r2SCAN+rVV10 gives the Ba₁₂Ga₃O₄ (1 1 0) surface in Im3̄, No. 204 (outermost layer 2 Ba, subsurface Ba and, on the other side, outermost layer 2 Ba, subsurface Ba₂Ga₂O₂) an averaged surface energy E_surf of 0.48 J/m2 and a mean tensile surface stress averaged over in-plane directions of 0.8 N/m. DFT-r2SCAN gives a neutral Se vacancy in Bi2Cu2O2SeS in P4mm (Se-rich) a formation energy without structural relaxation of 3.09 eV and a ΔM_tot of 0.0 Bohr magnetons. DFT-r2SCAN gives the Ba₄RhO₆ (112̄0) surface in R3̄c, No. 167 (outermost layer 2 Ba, subsurface 2 O) a calculated surface band gap of 0.22 eV. DFT-HSE06 gives a substitutional erbium impurity at the tin site in 2H-SnS2 in P-3m1, no. 164 (remark: further charges may be stable; 4f levels left out) a charge-state transition level (+/-) referenced to the VBM of 0.39 eV and a charge-state transition level (+/-) under the CBM of 1.93 eV. r2SCAN with HSE06 band edges predicts that a Se-site vacancy (VSe) in scandium(III) selenide (Sc₂Se₃) in C2/m, No. 12 (on the 4i (0.26, 0, 0.75) site) (remark: further charges may be stable) has a charge-state transition level (2+/+) referenced to the VBM of 1.35 eV, a charge-state transition level (2+/+) under the CBM of 0.05 eV, a charge-state transition level (+/0) referenced to the VBM of 1.39 eV and a charge-state transition level (+/0) under the CBM of 0.01 eV. DFT-r2SCAN gives the alpha-potassium yttrium tungstate (2 2 1̄) surface (outermost layer half a layer of O, subsurface O, KWO, half a layer of O and YO) a surface energy γ of 0.75 J/m2. r2SCAN with HSE06 band edges predicts that a substitutional Sn impurity at the As site (SnAs) in Ta₄Co₅As₅ in I4̄, No. 82 (8g site at (0.09, 0.21, 0.75)) (remark: further charges may be stable) has a charge-state transition level (0/-) referenced to the VBM of 0.95 eV and a charge-state transition level (0/-) under the CBM of 0.94 eV. r2SCAN with HSE06 band edges gives a Sb-site vacancy (VSb) in IrSbAs in P2₁/c, No. 14 (growth conditions giving the lowest defect formation energy) (remark: further charges may be stable) a formation energy with the Fermi level at midgap of 3.08 eV.